Within PBEsol, ordered Mg0.5Zn0.5Se [Cm] (under uniaxial strain of +2.4% in the [001] direction, other dimensions fixed) is found to have a directionally averaged hole effective mass (harmonic mean) of 0.350 m_0, an E_strained − E_unstrained of 3.368 meV atom⁻¹ and a uniaxial stress (tension positive) of 1.943 GPa.
Ge2Bi2S2Te3 [Cm] was studied in PBE, where its directionally averaged hole effective mass (harmonic mean) equals 0.492 m_0.
Within TPSS, BaSrTi2O6 [Pm] (+0.8% biaxial strain in the (100) plane) is found to have a directionally averaged hole effective mass (harmonic mean) of 1.162 m_0.
Hf1 N8 Si5 [Pm] was studied in PBE, where its directionally averaged hole effective mass (harmonic mean) equals 1.199 m_0.
α-Si3N4 [P31c] (+2.4% (11-20) biaxial strain, out-of-plane dimension fixed) was studied in GFN1-xTB (tight binding) (remark: doubtful), where its directionally averaged hole effective mass (harmonic mean) equals 2.436 m_0.
Within PBE+D3(BJ), Bi6 Pb1 S10 [R-3m] is found to have a directionally averaged hole effective mass (harmonic mean) of 0.354 m_0.
Within WC, NaLiS2 [P3m1] (+1.5% biaxial strain in the (0001) plane, other dimensions held) is found to have a directionally averaged hole effective mass (harmonic mean) of 1.485 m_0.
Within PBE, CsKNb2O6 [P4/mmm] (remark: doubtful) is found to have a directionally averaged hole effective mass (harmonic mean) of 1.182 m_0.